compound  system  functional  remark  result
α-cristobalite SiO2(101) surface with 4.9 single silanol groups per nm²  C atom (in a molecule with no bond to the surface; bonded to 2 H and 2 C; one of 2 alike) of intact adsorbed BuSH, coverage 0.61 per nm²  r2SCAN ΔSCF on r2SCAN+rVV10 geometries  not checked against measurements  core-level C 1s binding-energy shift (relative to C bonded to 2 H and 2 C in gaseous BuSH, 1.52 and 1.53 Å from its heavy neighbours) -0.46 eV; initial-state part of the C 1s shift (relative to C bonded to 2 H and 2 C in gaseous BuSH, 1.52 and 1.53 Å from its heavy neighbours) 0.18 eV; final-state (screening) part of the C 1s shift (relative to C bonded to 2 H and 2 C in gaseous BuSH, 1.52 and 1.53 Å from its heavy neighbours) -0.64 eV
Ru(0001) with a quarter monolayer of atomic oxygen adsorbed at hcp hollows in a (2×2) arrangement  C atom (bonded to 3 H and In; one of 3 alike) of intact adsorbed InMe3, coverage 0.99 per nm²  r2SCAN ΔSCF on r2SCAN+rVV10 geometries  not checked against measurements; at best metastable, as a reacted form is lower  core-level C 1s binding-energy shift (relative to C bonded to 3 H and In in gaseous InMe3, after adding the adsorbate-free surface's work function) -1.60 eV; initial-state part of the C 1s shift (relative to C bonded to 3 H and In in gaseous InMe3, after adding the adsorbate-free surface's work function) 0.88 eV; final-state (screening) part of the C 1s shift (relative to C bonded to 3 H and In in gaseous InMe3, after adding the adsorbate-free surface's work function) -2.48 eV
monoclinic HfO2(-111) hydroxylated to 2.3 bridged and 2.3 terminal OH groups/nm²  C atom (in C5H7O2; bonded to 3 H and C; one of 2 alike) of reacted acetylacetone (enol) (split into C5H7O2 (on Hf) and H (on O)), coverage 0.76 per nm²  r2SCAN ΔSCF on r2SCAN+rVV10 geometries  not checked against measurements; other products may be lower  core-level C 1s binding-energy shift (relative to C bonded to 3 H and C in gaseous Hacac, 1.50 Å from its heavy neighbour) -0.52 eV; initial-state part of the C 1s shift (relative to C bonded to 3 H and C in gaseous Hacac, 1.50 Å from its heavy neighbour) 0.58 eV; final-state (screening) part of the C 1s shift (relative to C bonded to 3 H and C in gaseous Hacac, 1.50 Å from its heavy neighbour) -1.10 eV
bare α-Al2O3(0001)  C atom (in CH3; bonded to 3 H, and to Al of the surface) of reacted SiMe3(OMe) (split into C3H9OSi (on Al and O) and CH3 (on Al)), coverage 0.73 per nm²  r2SCAN ΔSCF on r2SCAN+rVV10 geometries  not checked against measurements; other products may be lower  core-level C 1s binding-energy shift (relative to C bonded to 3 H and Si in gaseous SiMe3(OMe)) -1.75 eV; initial-state part of the C 1s shift (relative to C bonded to 3 H and Si in gaseous SiMe3(OMe)) -0.73 eV; final-state (screening) part of the C 1s shift (relative to C bonded to 3 H and Si in gaseous SiMe3(OMe)) -1.02 eV
Mo(110), with half a layer of O in threefold hollows (2×1)  C atom (bonded to 2 C and O) of intact adsorbed hexafluoroacetylacetone (enol), coverage 0.89 per nm²  RPBE ΔSCF on r2SCAN+rVV10 geometries  not checked against measurements; at best metastable, as a reacted form is lower  core-level C 1s binding-energy shift (relative to C bonded to O and 2 C in gaseous Hhfac, 1.23, 1.43 and 1.54 Å from its heavy neighbours, after adding the adsorbate-free surface's work function) -3.40 eV
bare (100)-oriented silicon surface with asymmetric dimers in a primitive (2×2) pattern  C atom (bonded to 2 H and C, and to Si of the surface; one of 2 alike) of intact adsorbed C2H4, coverage 0.85 per nm²  PBEsol ΔSCF on r2SCAN+rVV10 geometries  not checked against measurements  core-level C 1s binding-energy shift (relative to C bonded to 2 H and C in gaseous C2H4) -1.99 eV
pristine iridium (111) substrate  C atom (bonded to 2 H, C and S) of intact adsorbed EtSH, coverage 0.98 per nm²  RPBE ΔSCF on r2SCAN+rVV10 geometries  not checked against measurements  core-level C 1s binding-energy shift (relative to C bonded to 2 H, C and S in gaseous EtSH, after adding the adsorbate-free surface's work function) -1.22 eV